A Ga atom (bonded to 4 O; 3.77 Å from the defect) at an O vacancy (charge +2; the missing O was bonded to 1 In and 2 Zn; nearest metals In at 2.2 Å, Zn at 2.4 Å, Zn at 2.5 Å, Ga at 2.7 Å and Ga at 2.8 Å) in a-InGaZnO₄ was studied in HSE06 on r2SCAN geometries (remark: such values missed their lab check; a learned potential made the glass), where its quadrupole coupling C_Q of ⁷¹Ga equals -10.6 MHz.

Within r2SCAN with semicore states, a Ga atom (bonded to 4 O at 1.83 to 1.88 Å) in amorphous In-Ga-Zn oxide (In:Ga:Zn = 1:1:4) (defect-free, quenched sample 4) (remark: such values missed their lab check; a learned potential made the glass) is found to have a quadrupole coupling C_Q of ⁷¹Ga of -17.8 MHz.

Within LAK on r2SCAN geometries, a Ga atom (bonded to 5 O; 3.92 Å from the defect) at interstitial H (charge -1; as H on metal; nearest metals Ga at 1.5 Å, Ga at 2.7 Å, Ga at 2.9 Å, Ga at 3.1 Å and Ga at 3.4 Å) in a-Ga₂O₃ (remark: such values missed their lab check; a learned potential made the glass; usually not the lowest form at this charge) is found to have a quadrupole coupling C_Q of ⁷¹Ga of -10.2 MHz.

Within HSE06 on r2SCAN geometries, a Ga atom (bonded to 4 O; 2.88 Å from the defect) at interstitial H (charge +1; as a hydroxyl; nearest metals Zn at 2.4 Å, Zn at 2.5 Å, Zn at 2.7 Å, Ga at 2.9 Å and In at 2.9 Å) in amorphous mixed oxide of indium, gallium and zinc in the atomic proportions 1:3:6 (remark: such values missed their lab check; a learned potential made the glass; the sign means little, as η is near 1) is found to have a quadrupole coupling C_Q of ⁷¹Ga of -17.5 MHz.

A Ga atom (bonded to 5 O; 3.73 Å from the defect) at interstitial H (charge -1; as H on metal; nearest metals Zn at 1.6 Å, In at 2.0 Å, In at 3.3 Å, Ga at 3.4 Å and In at 3.6 Å) in amorphous mixed oxide of indium, gallium and zinc in the atomic proportions 2:2:1 was studied in LAK on r2SCAN geometries (remark: such values missed their lab check; a learned potential made the glass; usually not the lowest form at this charge; includes a lasting rearrangement of the glass), where its quadrupole coupling C_Q of ⁷¹Ga equals 7.7 MHz.

Within LAK on r2SCAN geometries, a Ga atom (bonded to 4 O; 3.72 Å from the defect) at interstitial H (charge -1; as a hydroxyl; nearest metals Ga at 2.5 Å, Ga at 2.5 Å, Ga at 2.7 Å, Ga at 3.0 Å and Ga at 3.1 Å) in a-InGaO (In:Ga = 1:5) (remark: such values missed their lab check; a learned potential made the glass; metals trap two of the electrons, and in HSE06 such forms are almost never as stable as charge +1; includes a lasting rearrangement of the glass) is found to have a quadrupole coupling C_Q of ⁷¹Ga of 14.2 MHz.

A Ga atom (bonded to 5 O at 1.84 to 2.02 Å) in amorphous Ga-Zn oxide (Ga:Zn = 5:1) (defect-free, quenched sample 1) was studied in r2SCAN with semicore states (remark: such values missed their lab check; a learned potential made the glass), where its quadrupole coupling C_Q of ⁷¹Ga equals -13.0 MHz.

Within HSE06 on r2SCAN geometries, a Ga atom (bonded to 4 O at 1.83 to 1.86 Å) in amorphous mixed oxide of indium, gallium and zinc in the atomic proportions 1:2:1 (defect-free, quenched sample 3) (remark: such values missed their lab check; a learned potential made the glass) is found to have a quadrupole coupling C_Q of ⁷¹Ga of 10.5 MHz.

Within LAK on r2SCAN geometries, a Ga atom (bonded to 4 O; 3.20 Å from the defect) at an O vacancy holding one H (charge -1; as H on metal; the missing O was bonded to 1 Ga and 3 Zn; nearest metals Ga at 1.6 Å, Zn at 1.6 Å, Ga at 2.0 Å, Ga at 3.2 Å and Ga at 3.3 Å) in amorphous mixed oxide of indium, gallium and zinc in the atomic proportions 1:3:2 (remark: such values missed their lab check; a learned potential made the glass; it may ionize in a larger cell; metals trap two of the electrons, and in HSE06 such forms are almost never as stable as charge +1) is found to have a quadrupole coupling C_Q of ⁷¹Ga of 13.0 MHz.

Within r2SCAN, a Ga atom (bonded to 4 O; 3.90 Å from the defect) at an O vacancy holding one H (charge -1; as H on metal; the missing O was bonded to 3 In and 1 Ga; nearest metals Ga at 1.3 Å, In at 1.7 Å, In at 2.6 Å, In at 2.6 Å and In at 3.7 Å) in a-InGaO (In:Ga = 3:1) (remark: such values missed their lab check; a learned potential made the glass; metals trap two of the electrons, and in HSE06 such forms are almost never as stable as charge +1) is found to have a quadrupole coupling C_Q of ⁷¹Ga of -14.4 MHz and a field-gradient asymmetry η of 0.70.

A Ga atom (bonded to 5 O and 1 H; to 5 O without the defect; 1.76 Å from the defect) at interstitial H (charge -1; as H on metal; nearest metals Ga at 1.7 Å, Ga at 1.8 Å, Ga at 3.2 Å, Ga at 3.3 Å and Ga at 3.6 Å) in a-GaZnO (Ga:Zn = 2:1) was studied in LAK on r2SCAN geometries (remark: such values missed their lab check; a learned potential made the glass; usually not the lowest form at this charge; includes a lasting rearrangement of the glass), where its quadrupole coupling C_Q of ⁷¹Ga equals 11.2 MHz.

Within r2SCAN, a Ga atom (neighbours O at 1.82, 1.85 and 1.88 Å; H at 1.69 Å; nearest metal In at 2.98 Å; 1.69 Å from the defect) at an O vacancy holding one H (charge -1; as H on metal; the missing O was bonded to 1 In and 2 Ga; nearest metals Ga at 1.8 Å, In at 2.1 Å, Ga at 2.7 Å, In at 3.2 Å and Zn at 3.3 Å) in amorphous mixed oxide of indium, gallium and zinc in the atomic proportions 2:1:1 (remark: such values missed their lab check; a learned potential made the glass; it may ionize in a larger cell; metals trap two of the electrons, and in HSE06 such forms are almost never as stable as charge +1; includes a lasting rearrangement of the glass) is found to have a quadrupole coupling C_Q of ⁷¹Ga of 19.4 MHz and a field-gradient asymmetry η of 0.69.

A Ga atom (bonded to 4 O; 3.74 Å from the defect) at an O vacancy (charge +2; the missing O was bonded to 1 In and 3 Zn; nearest metals Zn at 2.2 Å, In at 2.3 Å, Zn at 2.5 Å, Zn at 2.5 Å and Zn at 3.4 Å) in amorphous mixed oxide of indium, gallium and zinc in the atomic proportions 3:1:2 was studied in HSE06 on r2SCAN geometries (remark: such values missed their lab check; a learned potential made the glass), where its quadrupole coupling C_Q of ⁷¹Ga equals 17.2 MHz.

A Ga atom (neighbours O at 1.84, 1.93, 1.96 and 2.08 Å; H at 1.60 Å; nearest metal Ga at 2.86 Å; 1.6 Å from the defect) at interstitial H (charge -1; as H on metal; nearest metals Ga at 1.6 Å, Ga at 1.7 Å, Ga at 2.9 Å, Ga at 3.1 Å and Ga at 3.2 Å) in amorphous mixed oxide of indium, gallium and zinc in the atomic proportions 1:4:1 was studied in LAK on r2SCAN geometries (remark: such values missed their lab check; a learned potential made the glass; usually not the lowest form at this charge), where its quadrupole coupling C_Q of ⁷¹Ga equals -15.9 MHz and its field-gradient asymmetry η equals 0.19.

A Ga atom (bonded to 4 O; 2.98 Å from the defect) at interstitial H (charge +1; as a hydroxyl; nearest metals Ga at 2.4 Å, In at 2.7 Å, Ga at 3.0 Å, Ga at 3.0 Å and In at 3.1 Å) in a-InGaO (In:Ga = 1:1) was studied in LAK on r2SCAN geometries (remark: such values missed their lab check; a learned potential made the glass), where its quadrupole coupling C_Q of ⁷¹Ga equals 22.9 MHz.